First-principles data

Crystal  Symmetry  System  expt.  Theory  Remark  Result
MgZnAl4O8  F-43m  -  -  DFT-PBE  without LO-TO splitting  highest zone-center phonon frequency 737 cm-1
monoclinic Re4S5Se3  Pm  -  -  PBE+D3(BJ)  -  mean distance from the Re site to its 6 nearest neighbours 2.456 Å
Al4TeSe2S  -  2D slab  -  DFT-PBEsol  without LO-TO splitting  highest zone-center phonon frequency 455 cm-1
hexagonal VHfN2  P-6m2  -  -  DFT-r2SCAN  -  lowest optical phonon at the zone centre (negative if imaginary) 181.9 cm⁻¹
hexagonal Zn3LuPAs2  P-6m2  -  -  DFT-PBE  doubtful: it includes the strain energy of another functional's geometry  formation energy -0.36 eV/atom
monoclinic Ta2HfC3  P2/m  -  -  DFT-PBEsol  -  density of states within about 0.4 eV of the Fermi level 0.279 states/eV per atom
cubic germanium(II) telluride  Fm-3m  -  density 6.16 g/cm³ (cubic, 298 K), a = 6.01 Å (β, rock-salt, high-temperature phase, stable above 630-700 K)  DFT-r2SCAN  -  density 6.232 g/cm³; mean distance to the nearest neighbour 2.988 Å; lattice constant a 5.976 Å; mean distance from the Te site to its 6 nearest neighbours 2.988 Å
rhombohedral CdPbS2  R3m  at 6 GPa  -  DFT-PBE  -  calculated smallest direct gap 1.323 eV
monoclinic AlGa2Sb3  Cm  -  -  DFT-PBEsol  -  volume 28.8 Å³/atom
HfZr2CN2  P3m1  -3% biaxial strain in the (11-20) plane, other dimensions held  -  PET-OMAD-S (machine-learned potential)  -  energy relative to the unstrained cell 40.96 meV/atom; mean in-plane stress, positive in tension -19.76 GPa
zinc-blende indium monoantimonide  F-43m  -  Knoop hardness 223 kgf/mm² (zincblende, 300 K), longitudinal speed of sound 3.7 km/s, transverse speed of sound 1.91 km/s (293 K), Debye temperature 200 K (calorimetric, limit at 0 K)  PET-OMat-S+D3(BJ) (machine-learned potential)  -  Vickers hardness (empirical estimate) 1.862 GPa; longitudinal speed of sound in a polycrystal 3.149 km/s; transverse speed of sound in a polycrystal 1.486 km/s; elastic Debye temperature 152.0 K
trigonal CaSr2O3  P-3m1  -  -  DFT-PBE  -  bulk modulus 90 GPa